Calculated properties

| Compound | Symmetry | System | Theory | Remark | Result |
|---|---|---|---|---|---|
| β-Si3N4 | #176 | Tc(Si) center, charge -1, atom: N with 2 Si at 1.68 to 1.69 Å and 1 Tc at 1.88 Å, 1.9 Å from the defect | r²SCAN ΔSCF | such values missed their lab check | N 1s core-level shift relative to the same site in the perfect crystal -1.06 eV; N 1s core-level binding energy shift relative to the average over N sites in the perfect crystal -1.37 eV; N 1s initial-state CLS vs. the equivalent site in defect-free bulk -0.61 eV; final-state term of the N 1s CLS (referenced to the equivalent site in the defect-free bulk) -0.45 eV |
| OH-terminated amorphous Al2O3 (7.2 OH nm⁻²) | - | N atom (bonded to 2 H and C, and to Al of the surface) of intact adsorbed aniline, coverage 0.90 per nm² | r²SCAN ΔSCF on r²SCAN+rVV10 geometries | not checked against measurements; one small patch, and a learned potential made the glass; the surface is metastable, as it has a lower form | ΔEB(N 1s) relative to N bound to 2 H and C in aniline vapor 0.88 eV; initial-state part of the N 1s shift (relative to N bonded to 2 H and C in gaseous aniline) 1.77 eV; final-state (screening) part of the N 1s shift (relative to N bonded to 2 H and C in gaseous aniline) -0.89 eV |
| SiO2(101) (α-cristobalite, single SiOH: 4.9 nm⁻²) | - | N atom (in Cl2H3HfN2; bonded to H, N and Hf; accepting an H bond from O) of the adsorbed product of the step O-HfCl3* + N2H4 → O-HfCl2(NHNH2)* + HCl (earlier: HfCl4 binds at O-H and loses Cl as HCl), coverage 0.61 per nm² | HSE06 ΔSCF on r²SCAN+rVV10 geometries | not checked against measurements; the product may have lower forms | ΔBE(N 1s) vs. N bonded to 2 H and N in N2H4(g) -1.28 eV |
| bare Cu(100) | - | N atom (in C2H6N; bonded to 2 C, and to 2 Cu of the surface) of the adsorbed product of the step SiMe3(NMe2) → SiMe3* + NMe2*, coverage 0.99 per nm² | PBEsol ΔSCF on r²SCAN+rVV10 geometries | not checked against measurements; the product may have lower forms | N 1s core-electron binding energy shift (ΔCEBE) from N with 2 C and one Si as bonded neighbours in an isolated DMATMS molecule, adsorbate-free work function added -1.26 eV |
| uncovered (0001) face of cobalt | - | N atom (in C6H15NSi; bonded to 2 C and Si) of reacted SiH3(NiPr2) (split into C6H15NSi (on Co) and 2 × H (on Co)), coverage 1.19 per nm² | PBEsol ΔSCF on r²SCAN+rVV10 geometries | not checked against measurements; other products may be lower; the hole is probably overscreened in this small cell | ΔBE(N 1s) vs. N bonded to 2 C and Si in SiH3(NiPr2)(g) (adsorbate-free surface work function added) -0.31 eV |
| bare Si(100), with buckled dimers (p(2×2)) | - | N atom (bonded to N and C, and to Si of the surface) of intact adsorbed benzotriazole, coverage 0.85 per nm² | PBEsol ΔSCF on r²SCAN+rVV10 geometries | not checked against measurements; less sure, as electrons probably drifted into a level that the hole pulls down | core-level N 1s binding-energy shift (relative to N bonded to N and C in gaseous benzotriazole) 0.80 eV |
| layer of SiO2 on top of Si3N4 | - | N atom (bonded to 3 Si at 1.69 to 1.75 Å; 2.7 Å from the defect's centre; 6.5 Å into the amorphous Si3N4 from the interface) at an N vacancy (charge -2; spin moment 1 μB; 4.6 Å into the amorphous Si3N4 from the interface) in a stack | r²SCAN ΔSCF on HSE06 geometries | atoms' shifts narrowly missed their lab check; one small model of the interface; the mean of any spin-split line; atoms move off their sites | ΔEB(N 1s) relative to the same atom in the defect-free system -1.03 eV |
| InGaZnO4 (amorphous, bare surface) | - | N atom (in H8NSi3; bonded to 3 Si, and to Zn of the surface) of reacted trisilylamine (split into H8NSi3 (on O and Zn) and H (on Ga)), coverage 0.86 per nm² | r²SCAN ΔSCF on r²SCAN+rVV10 geometries | not checked against measurements; one small patch, and a learned potential made the glass; other products may be lower | EB(N 1s) − EB(N 1s of N bonded to 3 Si in gas-phase SiH3(NSi2H6)) 0.75 eV; initial-state contribution to the nitrogen 1s chemical shift from nitrogen with 3 bonded silicon neighbours in SiH3(NSi2H6) vapour 2.18 eV; final-state relaxation contribution to the N 1s chemical shift from nitrogen bonded to 3 silicon atoms in the free SiH3(NSi2H6) molecule -1.43 eV |
| amorphous HfO2 with 6.7 OH per nm² | - | N atom (bonded to N, and to Hf of the surface) of intact adsorbed N2O, coverage 0.84 per nm² | r²SCAN ΔSCF on r²SCAN+rVV10 geometries | not checked against measurements; one small patch, and a learned potential made the glass; less sure, as electrons probably drifted into a level that the hole pulls down | BE(N 1s) − BE(N 1s, N bonded to N in N2O gas) -1.91 eV; final-state relaxation contribution to the N 1s chemical shift referenced to N bonded to N in the free N2O molecule -2.20 eV |
| wurtzite GaN | #186 | P(Ga) center, charge +2, atom: N with 1 P at 1.69 Å and 3 Ga at 2.07 to 2.08 Å, 1.7 Å from the defect | HSE06 ΔSCF on r²SCAN geometries | such values missed their lab check | change in nitrogen 1s binding energy from its perfect-crystal value 1.83 eV |
| hydroxylated (010) face of beta-Ga2O3 bearing 5.8 terminal and 5.8 bridging OH groups per square nanometer | - | N atom (in C6H6N; bonded to H and C, and to Ga of the surface) of the adsorbed product of the step OH* + aniline → NHPh* + H2O, coverage 0.73 per nm² | r²SCAN ΔSCF on r²SCAN+rVV10 geometries | not checked against measurements; the product may have lower forms | ΔEB(N 1s) relative to N bound to 2 H and C in aniline vapor -2.92 eV; initial-state part of the N 1s shift (relative to N bonded to 2 H and C in gaseous aniline) -0.98 eV; final-state (screening) part of the N 1s shift (relative to N bonded to 2 H and C in gaseous aniline) -1.94 eV |
| TiN(111), with a full layer of O in the places of the next N, and H on one O in three | - | N atom (in C8H27MoN4; bonded to H, 2 C and Mo; donating 2 H bonds to O; one of 3 alike) of reacted Mo(NMe2)4 (turned into C8H27MoN4 (with H3 from the slab, on O)), coverage 1.08 per nm² | PBEsol ΔSCF on r²SCAN+rVV10 geometries | not checked against measurements; an idealized termination; other products may be lower; the hole is probably overscreened in this small cell | core-level N 1s binding-energy shift (relative to N bonded to 2 C and Mo in gaseous Mo(NMe2)4, after adding the adsorbate-free surface's work function) 0.73 eV |
| distorted form of the adsorbate-free c-TaN(100) surface | - | N atom (bonded to H and 2 Si, and to Ta of the surface) of intact adsorbed SiMe3(NHSiMe3), coverage 0.65 per nm² | r²SCAN ΔSCF on r²SCAN+rVV10 geometries | not checked against measurements; the thin slab distorts; the surface is metastable, as it has a lower form; the slab is probably too thin, so it may be 0.4 eV off; at best metastable, as a reacted form is lower; the hole is probably overscreened in this small cell | core-level N 1s binding-energy shift (relative to N bonded to H and 2 Si in gaseous SiMe3(NHSiMe3), after adding the adsorbate-free surface's work function) -0.04 eV; final-state (screening) part of the N 1s shift (relative to N bonded to H and 2 Si in gaseous SiMe3(NHSiMe3), after adding the adsorbate-free surface's work function) -2.23 eV |
| 4H-SiC | P63mc | interstitial N, 4H polytype, charge -1, atom: N with 1 C at 1.43 Å and 2 Si at 1.63 to 1.91 Å, part of the defect | PBEsol ΔSCF on r²SCAN geometries | such values missed their lab check | N 1s XPS chemical shift vs. N on the C site (q = +1) -2.86 eV |
| clean (010)-oriented NiSi surface (Pnma convention, b shorter than a and c) | - | N atom (in N2; bonded to N) of reacted N2O (split into N2 (on Ni) and O (on Si)), coverage 0.89 per nm² | RPBE ΔSCF on r²SCAN+rVV10 geometries | not checked against measurements; the thin slab distorts; the surface is metastable, as it has a lower form; other products may be lower | change in N 1s binding energy from that of N bonded to N in N2O vapour, after adding the surface's pre-adsorption work function -4.59 eV |
| slab of GaN with Si3N4-covered polar faces | - | N atom (bonded to 1 H at 1.03 Å, 2 Si at 1.90 to 1.91 Å and 1 Ga at 2.11 Å; 4.0 Å from the defect's centre; 1.4 Å into the amorphous Si3N4 from the interface at the Ga face (0001) of GaN) at a Ga dangling bond (backed by three N) (charge +1; 1.1 Å into the GaN from the interface at the Ga face (0001) of GaN) in a stack | PBEsol ΔSCF on HSE06 geometries | atoms' shifts narrowly missed their lab check; one small model of the interface; includes this model's interface dipole | EB(N 1s) − ⟨EB⟩(N 1s inside defect-free GaN) 1.91 eV; nitrogen 1s chemical shift excluding final-state screening, referred to the average photoemission line inside the GaN without the defect 1.37 eV; N 1s core-level shift due to final-state screening, measured from the interior average of the GaN with the defect absent 0.54 eV |